{"formula": "SiO₂ (amorphous)", "case": "reaction Si-O + HBr → Si-Br + H-O of one molecule with one Si-O bond, at one 1.64 Å bond picked for a low transition state, with the attacked Si bonded to 4 O, and the leaving O to 2 Si at an angle of 128° to the bond", "xc": "r²SCAN on r²SCAN+rVV10 geometries", "remark": "barely checked against measurements; a learned potential made the glass; probably about 0.2 eV too low, to judge by coupled cluster on molecules", "transition-state energy (relative to the free gas and the empty glass) [eV]": 0.88, "activation barrier (from the molecule's lowest state beside the bond) [eV]": 0.89}
{"formula": "amorphous Si3N4 with 4.3 NH2 and 4.3 NH per nm²", "case": "reaction N-H* + HfCl4 → N-HfCl3* + HCl at a full inhibitor layer of acetic acid (bound by AcOH + NH2* → C2H3O2* + NH3; 4.3 per nm²), less one molecule per cell,, 1.16 nm² cell", "xc": "rev-vdW-DF2//r²SCAN+rVV10", "remark": "not checked against measurements; its edge-sharing tetrahedra may be unusually reactive; one patch of a glass that a learned potential made; the slab has a lower form", "transition-state energy (relative to the separated reactants) [eV]": -0.26, "activation barrier (from the adsorbed state) [eV]": 1.51, "shift of the transition-state energy by the inhibitor (inhibited less uninhibited surface, each at its best site) [eV]": 0.81, "reaction energy (from the separated reactants to the adsorbed products) [eV]": -0.43, "reaction energy (from the separated reactants to the separated products) [eV]": -0.40}
{"formula": "clean (0001) surface of ruthenium", "case": "reaction Hf(OiPr)4 → Hf(OiPr)3* + OiPr* (Hf(OiPr)4 = tetraisopropoxohafnium) at a full inhibitor layer of butanethiol (bound by BuSH → C4H9S* + ½ H2; 5.7 per nm²), less one molecule per cell,, 1.57 nm² cell", "xc": "r²SCAN+rVV10", "remark": "not checked against measurements; from a constrained structure, not a true saddle", "transition-state energy (relative to the separated reactants) [eV]": 3.19, "activation barrier (from the adsorbed state) [eV]": 4.23, "shift of the transition-state energy by the inhibitor (inhibited less uninhibited surface, each at its best site) [eV]": 6.10}